According to PBEsol on HSE06 geometries, Os substituting for In in bixbyite In2O3 (charge +1, spin 1, on the In site with 6 O at a mean 2.18 Å, about Ci symmetry, nucleus: In with 6 O at 2.12 to 2.29 Å, 3.35 Å from the atom with the most spin, mean of 2 alike) has a local spin population from Voronoi analysis of 0.013 electrons.
At the r²SCAN ΔSCF on r²SCAN+rVV10 geometries level, a Cl atom (bonded to Si) of intact adsorbed SiMeCl3 on clean Ru(0001) surface (at a coverage of 0.99/nm²) (remark: not checked against measurements; at best metastable, as a reacted form is lower) shows an initial-state part of the Cl 2p3/2 shift (relative to Cl bonded to Si in gaseous SiMeCl3, after adding the adsorbate-free surface's work function) of 1.29 eV.